First-principles data

pyrrole adsorbed on fluorinated monoclinic HfO2(-111), with 18.3 F per nm², coverage 0.76 per nm², intact / r2SCAN+rVV10 (remark: not checked against measurements; the surface is metastable, as it has a lower form; a bond of the surface opens) / Ead (negative values indicate attraction to the surface): -0.81 eV
TMA on Si(111) terminated by one H per top-layer Si atom, coverage 0.87 per nm², intact / r2SCAN+rVV10 (remark: not checked against measurements; counts from the monomer, though the vapour can be largely dimers) / Ead (negative values indicate attraction to the surface): -0.40 eV
NH3 adsorbed on α-quartz SiO2(0001) with 9.7 × 10¹⁴ geminal silanols per cm², coverage 0.70 per nm², intact / r2SCAN+rVV10 (remark: this method missed its lab check) / Ead (negative values indicate attraction to the surface): -0.59 eV
W(CO)6 on an amorphous Al2O3 film surface with [OH] = 7.2 nm⁻², coverage 0.90 per nm², intact / RPBE-D3//r2SCAN+rVV10 (remark: not checked against measurements; one small patch, and a learned potential made the glass; the surface is metastable, as it has a lower form; a bond of the surface opens) / Ead (negative values indicate attraction to the surface): -0.71 eV
(benzene)(1,3-cyclohexadiene)ruthenium adsorbed on bare Ru(0001), coverage 0.99 per nm², intact / vdW-DF2 (remark: the same calculation in r2SCAN+rVV10 missed its lab check; partly dissociated, with a bond stretched by over 18%; at best metastable, as a reacted form is lower in r2SCAN+rVV10) / Ead (negative values indicate attraction to the surface): -1.46 eV